Computed values

Compound; Space group; Case; Theory; Remark; Result
tetragonal Pd2GeSi; P4mm; -; DFT-PBE; -; "density of states within about 0.2 eV of the Fermi level 0.252 states/eV per atom; mean Fermi velocity 7.517 10⁵ m/s"
trigonal MoSn2S2Se4; P-3m1; at 4.5 GPa; DFT-PBEsol; doubtful; density of states within about 0.2 eV of the Fermi level 0.201 states/eV per atom
trigonal ReSSe; P-3m1; -; rev-vdW-DF2; -; density of states within about 0.2 eV of the Fermi level 0.682 states/eV per atom
NiZnInSb; P3m1; -; WC; -; "density of states within about 0.2 eV of the Fermi level 0.398 states/eV per atom; mean Fermi velocity 7.660 10⁵ m/s"
CaGe; Cmcm; on the lattice of CaSi; DFT (LDA); -; "density of states within about 0.2 eV of the Fermi level 0.428 states/eV per atom; mean Fermi velocity 4.210 10⁵ m/s"
cubic FeCoPt2; Fm-3m; -; DFT-r2SCAN; not the ground state; "density of states within about 0.2 eV of the Fermi level 0.681 states/eV per atom; mean Fermi velocity 4.500 10⁵ m/s; spin polarisation near the Fermi level -63.21 %; largest spin moment on one atom 3.238 μB"
cubic TiH2; Fm-3m; on the lattice of ZrH2; DFT-PBEsol; -; "density of states within about 0.2 eV of the Fermi level 0.732 states/eV per atom; mean Fermi velocity 1.646 10⁵ m/s"
rhombohedral TaVC2; R-3m; -; DFT-PBEsol; -; "density of states within about 0.2 eV of the Fermi level 0.398 states/eV per atom; mean Fermi velocity 5.013 10⁵ m/s; Drude plasma energy (mean over directions) 5.363 eV; Drude plasma energy (in the basal plane) 5.561 eV; Drude plasma energy (along c) 4.942 eV; resistivity times mean free path, ρλ (mean over directions) 9.373 10⁻¹⁶ Ω m²"
cubic Ta3Sn; Pm-3n; -; DFT-PBE; -; density of states within about 0.2 eV of the Fermi level 1.161 states/eV per atom
Sc2Ru3Co3C2; P-4m2; -; DFT-r2SCAN; -; density of states within about 0.2 eV of the Fermi level 0.500 states/eV per atom
monoclinic Au3In2Sn; C2/m; -; WC; -; density of states within about 0.2 eV of the Fermi level 0.295 states/eV per atom
Cu3Au-type PdCu3; -; -2% biaxial strain in the (001) plane; DFT-PBEsol; -; "density of states within about 0.2 eV of the Fermi level 0.364 states/eV per atom; energy relative to the unstrained cell 5.991 meV/atom; mean in-plane stress, positive in tension -4.054 GPa"